First-principles data

Er2V2O7 (Fd-3m), (110) surface | r²SCAN | surface energy per unit area 1.21 J m⁻²